Simulation summary

According to hybrid DFT (HSE06), orthorhombic As3 B4 N1 [Pmm2] has a V/N of 11.5 Å^3/atom. According to vdW-DF3-opt2, monoclinic Hf1 Mo1 S8 Sn2 [C2/m] has a V/N of 22.5 Å^3/atom. According to RPA@PBEsol, cubic Co1 In1 Ru1 Sc1 [F-43m] (remark: doubtful: it includes the strain energy of another functional's geometry) has a formation energy from the elements of -0.27 eV per atom. According to hybrid DFT (HSE06), Sc2InAl2N5 [R-3m] (at 8 GPa) has a calculated E_gap of 1.95 eV. According to PBEsol+DMFT, tetragonal F2 Fe2 O1 Pb2 S2 [I4/mmm] has a highest long-lived on-site d-electron moment in the paramagnetic (PM) phase of 3.775 μ_B and a largest unscreened (instantaneous) d-shell local moment of 3.808 μ_B. At the DFT (r2SCAN) level, tetragonal La2 O5 Sr3 Te1 [P4/mmm] shows a formation energy from the elements of -2.92 eV per atom. According to optB88-vdW, monoclinic Lu2 Sb1 Te1 [C2/m] has a calculated E_gap of 0.00 eV. According to rVV10, Hf3Te5Se [R3] (on the lattice of Ti3Te5Se) has a mean NN distance of 2.779 Å and a ⟨d_NN⟩ (Hf site, 6-fold coordination) of 2.838 Å. At the DFT-PBEsol level, tetragonal Eu1 Ni2 Si2 [I4/mmm] shows a unit-cell edge length a of 3.968 Å, a c of 9.603 Å, a crystallographic density D_x of 7.148 g cm⁻³ and a mean NN distance of 2.449 Å. At the DFT-PBEsol level, rhombohedral Be1 Te2 Zn1 [R3m] shows a calculated minimum direct band gap of 2.007 eV. At the PET-MAD-S 1.6 (machine-learned potential) level, YCuZnAl [R3m] shows a B_0 of 78 GPa. At the PET-OMAD-S+D3(BJ) (machine-learned potential) level, orthorhombic As1 B4 P2 Sb1 [Amm2] shows a shear modulus (VRH average) of 104.8 GPa, a VRH Young's modulus of 252.6 GPa, a Poisson's ratio (Voigt–Reuss–Hill average) of 0.205, a theoretical Vickers hardness (H_v, empirical model) of 15.82 GPa, a longitudinal acoustic velocity (polycrystalline average) of 7.705 km/s and an aggregate shear-wave velocity V_S of 4.693 km/s. At the DFT (r2SCAN) level, rhombohedral Ca1 La1 O6 Ti2 [R32] shows a DOS within ~0.2 eV of E_F of 0.302 states/eV per atom. According to BEEF-vdW, orthorhombic Si2 Ta3 Zr1 [Fmm2] has a V/N of 16.9 Å^3/atom. According to r²SCAN+D3(BJ), trigonal Hf3 S1 Se3 Te2 [P3m1] (remark: without LO-TO splitting) has a highest Γ-point phonon frequency of 290 1/cm. According to DFT-PBEsol, cubic Be4 O1 Te3 [P-43m] has a B_0 of 78 GPa.